Calculated properties

With DFT (PBEsol), we obtain for Al1 Si1 Y1 (P63/mmc, No. 194) a ρ(300 K) for 8 nm × 8 nm wire of 60.2 uOhm cm.
With DFT (PBEsol), we obtain for La2 Ru1 Sc1 (Pnma, No. 62) an average volume per atom of 26.1 Å³/atom.
Calculations on Ca1 Mg4 O5 (R-3m, No. 166) with HSE06 hybrid DFT yield an average volume per atom of 10.1 Å³/atom.
With r2SCAN+rVV10, we obtain for Bi2 Yb1 (I4/mmm, No. 139) (remark: the magnetic order is undecided) a total magnetic moment per atom of 0.00 μ_B/atom.